Simulation summary

Crystal, System, Theory, Result
[Ga(C₄H₄O₅)(H₂O)₃]+ in water, "octahedral, singlet, ligand bound by 1 alcohol OH and 2 carboxyl O, protonated at coordinated alcohol O; ligand, in any protonation state: L-malate", B3LYP-D4/C-PCM with 12 explicit outer waters, avg. d(Ga–O_carboxyl) 1.974 Å; mean bond length from Ga to the ligand's alcohol OH 2.041 Å; ⟨r(Ga–OH2)⟩ 1.987 Å; number of H-bonds donated to outer-shell waters 7; number of hydrogen bonds accepted from outer-sphere water molecules 4
[Ga(C₄H₅NO₄)(H₂O)₃]+ in water, "octahedral, singlet, ligand bound by 1 amine N and 2 carboxyl O; ligand, in any protonation state: iminodiacetate", B3LYP-D4/C-PCM with 12 explicit outer waters, avg. d(Ga–O_carboxyl) 1.984 Å; avg. d(Ga–N_amine) 2.087 Å; ⟨r(Ga–OH2)⟩ 1.999 Å; number of H-bonds donated to outer-shell waters 7; number of hydrogen bonds accepted from outer-sphere water molecules 3